Simulation summary

GGA-PBEsol run on Fe2Co3Pt3 (P-4m2) finished: formation energy = -0.1 eV/atom
MACE-MPA-0 (machine-learned potential) run on TiTa3Co8 (P3m1, no. 156), uniaxial [0001] strain of +0.75% finished: volume = 13 Å³/atom